DFT results

scheelite-type YVO4 (I41/a), W substituting for V, 1 in 4 / DFT-LDA / net spin magnetisation per cell: 1 μB / highest spin moment of any atom: 0.338 μB
Li₄SSe (101) (P4/mmm, No. 123), 10.0 Å film / HSE / ionization potential (IP): 5.18 eV
Ba-Ca-Al compound BaCa₃Al₈ (Cm, No. 8), aluminum-site zinc (site 2 of 4), 1 in 24 / r2SCAN+SOC (remark: doubtful: it includes the strain energy of another functional's geometry) / substitutional energy: 0.18 eV
NpAsS (100) (P4/nmm, No. 129), 5.7 Å film / PBEsol+SOC (remark: doubtful: differences from other cells or methods may come from unequal k-meshes, smearings or other settings) / magnetic moment: 1.01 μ_B/atom
cesium silver rhodium fluoride Cs₂AgRhF₆ (Fm3̄m, No. 225), (110) face, 9.3 Å film / r²SCAN / calculated VBM–CBM gap: 1.23 eV
MnFeAl12 (Amm2), neutral Al vacancy (next to 9 Al, 1 Fe and 1 Mn), 28-atom cell / HSE / density of states N(E) averaged over approximately E_F ± 0.4 eV: 0.249 states/eV per atom
HfZrIr4Zn2 (P4/mmm), neutral Ir vacancy, 32-atom cell, from the pure elements / r2SCAN+SOC / energy of formation: 1.50 eV
lithium arsenide Li₃As (P6₃/mmc, No. 194), (0001) face, 15.6 Å film / GW (G0W0@r2SCAN) / calculated lowest direct band-gap energy E_dir: 2.550 eV
Mg-Nb-Pd compound Mg₂NbPd₃ (P4/mmm, No. 123), (110) face, 10.3 Å film / r²SCAN / mean nearest-neighbour (NN) spacing: 2.693 Å / geometric slab thickness excluding atomic radii: 8.860 Å / minimum distance between any two atoms: 2.644 Å
Zr4Pt2NiPd (Pm) / r²SCAN / density of states N(E) averaged over approximately E_F ± 0.4 eV: 0.739 states/eV per atom / Hill shear modulus: 41.56 GPa / Young's modulus E in the Hill approximation: 114.8 GPa / mixing energy relative to Zr₂PtPd and Zr₂PtNi in the Pmn21 structure: 0.425 meV per atom / Hill-averaged Poisson ratio: 0.382 / longitudinal sound velocity v_l (polycrystalline): 4.584 km/s
indium aluminum selenide InAlSe₂ (P1̄, No. 2), (100) face, 4.9 Å film / WC / ionization potential (IP): 5.03 eV
Hf2Nb2VC5 (R3m), Mo substituting for V, 1 in 4 / HSE12 (remark: doubtful: the cell isn't fully relaxed) / density of states N(E) averaged over approximately E_F ± 0.4 eV: 0.193 states/eV per atom
LaFAt₂ (R3m, No. 160), 2D sheet, 2 layers / r2SCAN+D3(BJ) / calculated lowest direct band-gap energy E_dir: 2.482 eV
Hg₃ZnSeTe₃ (R3m, No. 160), tellurium-site antimony (next to 4 Hg), 1 in 12 / revPBE0 (remark: doubtful) / net spin magnetisation per cell: 0.001 μB / highest spin moment of any atom: 0.001 μB
TaNbW2 (Pmmm) / WC / density of states N(E) averaged over approximately E_F ± 0.4 eV: 0.748 states/eV per atom
IrPt2S6 (C2/m), sheet, 2 layers / rVV10 / energy of cleavage: 0.50 J m-2